compound & symmetry & case & functional & remark & result & experiment \\
\hline
stannite ZnCu2GeSe4 & - & (101) face & the study of adsorption in HSE06 (starting from r2SCAN's structures) & - & adsorption energy of S by HSE06 -0.42 eV & - \\
CsSiTe2 & I-42m & - & r²SCAN & - & density 3.19 g/cm³; cohesive energy 3.12 eV/atom & - \\
Sb3AsS4Br3Cl & #1 & (102) face & r2SCAN+rVV10 & - & surface energy 0.24 J/m² & - \\
AcPS & #62 & - & r2SCAN+rVV10 & - & magnetic moment 0.00 μB per atom & - \\
Sc6C3N10 & #12 & - & r²SCAN & - & theoretical least direct gap 1.97 eV & - \\
Tl2SrO2 & R-3m & - & HSE & - & theoretical least direct gap 2.74 eV; theoretical band gap with spin-orbit coupling 2.41 eV; density 7.42 g/cm³; energy above competing phases 6 meV/atom & - \\
Ta2CrO8 & #62 & - & r²SCAN & - & bulk modulus 143 GPa & - \\
Fe3MnBa8S16 & #6 & - & r2SCAN+rVV10 & - & bulk modulus 43 GPa & - \\
Cu2NS4 & #29 & (130) face & r2SCAN+rVV10 & perhaps lowered by a distortion & surface energy 0.58 J/m² & - \\
NaCaPd8Al2 & P4/nmm & (101) surface & r²SCAN & - & surface energy 1.28 J/m² & - \\
Sn4PdCa23O32 & #65 & - & r2SCANh & - & density 3.91 g/cm³ & - \\
WHfBaKO6 & #216 & (100) face & r²SCAN & - & surface energy 1.17 J/m² & - \\
Ag2CsSe2 & #139 & - & r²SCAN & - & density 5.99 g/cm³; energy above competing phases 39 meV/atom; states at Fermi level 0.67 per eV per atom & - \\
Al3GaO6 & #148 & - & r²SCAN & - & bulk modulus 251 GPa & - \\
HfSr2GeO6 & #225 & - & r²SCAN & - & volume 12.3 Å³ per atom & - \\
Pb7GdTh7CmCl48 & #143 & - & HSE & - & theoretical band gap 4.58 eV & - \\
Al12La11O35 & #38 & - & r²SCAN & - & shear modulus 110 GPa; Young's modulus 277 GPa & - \\
MoTa2O8 & #63 & - & r2SCAN+rVV10 & - & shear modulus 61 GPa; Young's modulus 163 GPa & - \\
Ga2O3 & R-3m & - & r2SCAN+rVV10 & - & density 5.61 g/cm³; energy above competing phases 170 meV/atom; cohesive energy 4.90 eV/atom & Ga2O3 (C2/m): cohesive energy 4.94 eV per atom (heats of formation); Ga2O3 (α, R-3c): density 6.46 g/cm³ \\
TiGa2Al2 & C2/m & no spin & r²SCAN & - & density 5.06 g/cm³; cohesive energy 3.82 eV/atom; states at Fermi level 0.414 per eV per atom & - \\
Zr2ScN3 & #164 & - & r²SCAN & - & volume 11.8 Å³ per atom & - \\
SnS & #81 & no spin & r2SCAN+rVV10 & - & formation energy -0.49 eV per atom & SnS (Pnma): formation enthalpy -100 kJ/mol (298 K) \\
beta-Lu2Si2O7 & - & - & r²SCAN & - & density 6.20 g/cm³; energy above competing phases -20 meV/atom; cohesive energy 6.89 eV/atom & density 6.23 g/cm³ (thortveitite type, monoclinic) \\
SrNb2Se4 & Pmmn & - & r²SCAN & - & volume 24.1 Å³ per atom & - \\
W7Ca8TeO32 & #81 & - & r²SCAN & - & bulk modulus 85 GPa & - \\
Pd2Y3 & #148 & (10-11) face & r²SCAN & - & surface energy 1.04 J/m² & - \\
WTi3O9 & #5 & - & r2SCAN+U & - & density 5.56 g/cm³; energy above competing phases 38 meV/atom & - \\
β-MnO2 & P42/mnm & - & r2SCAN+U & - & free energy of adsorbed OH 1.29 eV; overpotential of oxygen evolution 1.01 V; free energy of the step from OH to O 2.24 eV; distance from 1.6 eV of the free energy of the step from OH to O 0.64 eV & - \\
Pt3BaP2 & #12 & - & r²SCAN & - & formation energy -0.95 eV per atom & - \\
cubic spinel In5CuS8 & - & - & r²SCAN & - & magnetic moment 0.00 μB per atom & - \\
SnBeN2 & #33 & - & r2SCAN+rVV10 & - & bulk modulus 172 GPa & - \\
TaMnFeSi & F-43m & - & r²SCAN & - & formation energy -0.31 eV per atom & - \\